Calculated properties

RPBE ΔSCF on r2SCAN+rVV10 geometries predicts that a surface Mo atom (bonded to 10 Mo, and to N of the adsorbate; 0.1 Å above the adsorbate-free surface's top heavy atom) beside intact adsorbed SiH2(NMe2)2 on bare Mo(110) (coverage 0.89 per nm²) (remark: its lab check passed, but had no case like this) has an E_B(Mo 3d5/2) (E_F = 0, calibrated to one experimental line) of 227.82 eV and a binding energy offset of the molybdenum 3d5/2 photoemission peak from the substrate's own peak of -0.07 eV.

HSE06 ΔSCF on r2SCAN+rVV10 geometries predicts that a Mo atom (in Cl2MoO2; bonded to 2 O and 2 Cl, and to Br of the surface) of reacted MoO2Cl2 (turned into BrCl2MoO2 (with Br from the slab, on Si)) on Si(100)-(2×1) with two Br atoms per dimer, one at each end (areal coverage of 0.85 per square nanometer) (remark: its lab check passed, but had no case like this; its calibration, in a metal, may not carry over; other products may be lower; less sure, as electrons probably drifted into a level that the hole pulls down; functionals disagree widely; less sure for a transition metal in a compound) has a Mo 3d5/2 BE (vs. E_vac of the adsorbate-free surface, one-point calibration to experiment) of 237.45 eV.

r2SCAN ΔSCF on r2SCAN+rVV10 geometries gives a Mo atom (in F5Mo; bonded to 5 F, and to Cu of the surface) of the adsorbed product of the step MoF6 → MoF5* + F* on clean (111) surface of copper (areal coverage of 1.14 per square nanometer) (remark: its lab check passed, but had no case like this; may be in another magnetic state; its calibration, in a metal, may not carry over; the product may have lower forms; less sure for a transition metal in a compound) an E_B(Mo 3d5/2) (E_F = 0, calibrated to one experimental line) of 228.87 eV.